First-principles data

At the PBEsol level, NaTe3Zr2 (R3m) shows a formation energy of -0.96 eV/atom.